Computed values

crystal, space group, case, method, result
ordered Ta₀.₅Nb₀.₅C, P-6m2, -0.8% (0001) biaxial strain, PBE, density of states within about 0.2 eV of the Fermi energy 0.812 states/eV per atom; mean carrier speed at the Fermi energy 3.381 10⁵ m/s; strain energy 2.994 meV atom⁻¹; average of the two in-plane principal stresses (tension taken as positive) -5.102 GPa
Pb₂GeSiO₈, I-4, -, r2SCAN, electron band mass 0.13 m_e